Calculated properties

Compound	System	Functional	Remark	Result
BaBiO₃(101̄) covered by cubic SrZrO₃(110)	-	r²SCAN+rVV10 with HSE06 band edges	-	valence band offset of the film with respect to the substrate -2.00 eV; conduction band offset of the film with respect to the substrate 2.26 eV
film of ferroelectric orthorhombic ZrO₂(100) on ZrGeO₄(001)	-	r²SCAN+rVV10	-	W_sep 3.08 J/m²; minimum distance across the interface d_min 2.14 Å; interface dipole (ID) 0.06 eV
P42/mnm TaO2(100) on I-42m Cu2CdGeSe4(103)	-	r²SCAN+rVV10	this method failed a lab check: work of separation	W_sep 0.80 J/m²
hexagonal La(0001)/HfSiO₄(101) interface	-	r²SCAN+rVV10 with HSE06 band edges	this method failed a lab check: a barrier's change between two metals on one substrate	barrier height ΦBn 2.31 eV; barrier height ΦBp 4.98 eV
InGaP₂(112) [zincblende (110)] covered by CuBr(110), lattice match 2	-	r²SCAN+rVV10	not checked against measurements	valence band offset of the film with respect to the substrate 0.53 eV; conduction band offset of the film with respect to the substrate 0.01 eV
TiN(100)/HfS₃(001) interface	-	r²SCAN+rVV10 with HSE06 band edges	this method failed a lab check: a barrier's change between two metals on one substrate	barrier height ΦBn 0.66 eV; barrier height ΦBp 1.28 eV
F-43m BP(110) on F-43m GaN(110)	-	r²SCAN+rVV10	this method missed its lab check	conduction band offset of the film with respect to the substrate 1.09 eV
Al₂O₃–crystalline NbN interface, with 2 O/nm² at the interface	-	r2SCAN meta-GGA	a learned potential made the glass; this method failed its lab check	effective workfunction Φ_eff 4.831 eV
Nb₃B₄(001)/NaErS₂(0001) interface	-	r²SCAN+rVV10 with HSE06 band edges	this method failed a lab check: a barrier's change between two metals on one substrate; 4f levels left out	barrier height ΦBn 0.20 eV; barrier height ΦBp 2.94 eV
Ni₂Si/Si(100) stack, with interfacial Be	-	r2SCAN meta-GGA	-	interface energy E_int 1.02 J/m²
Zr(0001)/trigonal La₂O₃(0001) interface	-	r²SCAN+rVV10 with HSE06 band edges	this method failed a lab check: a barrier's change between two metals on one substrate	barrier height ΦBn 1.04 eV; barrier height ΦBp 4.23 eV
SrZr₀.₂₅Ti₀.₇₅O₃–LaAl₀.₇₅Y₀.₂₅O₃ heterointerface on a (001) SrTiO₃ substrate	-	a dielectric-dependent hybrid + SOC	this method failed a lab check: barrier for electrons	conduction band offset of the second layer with respect to the first layer 2.740 eV
CdS₀.₆₂₅Se₀.₂₅Te₀.₁₂₅–Hg₀.₃₇₅Cd₀.₆₂₅S₀.₄₃₇₅Se₀.₅Te₀.₀₆₂₅ heterointerface on a (001) InP substrate	-	HSE06 + SOC	-	conduction band offset of the second layer with respect to the first layer -0.493 eV; valence band offset of the first layer with respect to the second layer -0.143 eV; theoretical bandgap of the first layer 1.451 eV; theoretical bandgap of the second layer 0.816 eV
Al₂O₃–GaPt interface	-	r2SCAN meta-GGA	a learned potential made the glass	vacuum work function of the separated metal slab 4.491 eV; unrelaxed work of adhesion 1.107 J/m²
BeCu/Ga₂AsP(110) stack	-	r²SCAN with HSE06 band edges	this method failed its lab check	barrier height ΦBn 0.99 eV; barrier height ΦBp 0.81 eV
film of VTc(111) on GeS(100)	-	r²SCAN+rVV10	-	minimum distance across the interface d_min 2.37 Å; interface dipole (ID) -0.22 eV
Ca₂Al₂O₅(010) covered by tetragonal HfO₂(100)	-	r²SCAN+rVV10 with HSE06 band edges	-	valence band offset of the film with respect to the substrate -0.21 eV; conduction band offset of the film with respect to the substrate 0.81 eV
palladium substitution for cobalt at the seven-fold CoSi₂(001)/Si(001) interface	1.69×10¹⁴ cm⁻²	HSE06 hybrid DFT	an idealized interface; the same calculation in r2SCAN failed its lab check	ΔΦBn (doped − undoped) -0.06 eV
β-Ga2O3–β-(In0.125Ga0.875)2O3 heterointerface on a (010) β-(In0.125Ga0.875)2O3 substrate	-	a dielectric-dependent hybrid + SOC	this method failed a lab check: barrier for holes	valence band offset of the first layer with respect to the second layer 0.071 eV
ZrIr₂/3C-SiC(110) stack	-	r2SCAN meta-GGA	-	interface energy E_int 1.18 J/m²
amorphous SiO₂/largely crystalline HfO₂ with a mixed oxide layer of 50% Ge and 50% Pm	-	r2SCAN meta-GGA	a learned potential made the glass	shift in threshold voltage -0.233 V; thickness gain 2.651 Å; formation energy per cation from the crystalline oxide -0.118 eV
Hg0.1875Zn0.8125S0.8125Te0.1875/Ge on Ge(110)	-	HSE06 + SOC	this method failed a lab check: barrier for electrons	conduction band offset of the second layer with respect to the first layer 0.161 eV
TaN-terminated ε-TaN-type TaN(0001) with a CuAu(101) overlayer	-	r²SCAN+rVV10	-	W_sep 1.93 J/m²; work of adhesion (limited to the metal's work of cohesion) 1.93 J/m²; contact angle 68 °; interface spacing 2.18 Å
baddeleyite-type ZrO₂(1̄11) with a Pb(001) overlayer	-	r²SCAN+rVV10	this method failed a lab check: a work of adhesion's change between two substrates	W_sep 0.44 J/m²; work of adhesion (limited to the metal's work of cohesion) 0.44 J/m²; contact angle 93 °